First-principles data

Formula	Symmetry	Method	Electronic density of states near the Fermi level (within about 0.4 eV) [states/eV per atom]	Isotropically averaged Drude plasma energy [eV]	ρ0λ averaged over transport directions [10⁻¹⁶ Ω m²]
rock-salt NbC	Fm-3m	r²SCAN	0.351	7.670	7.133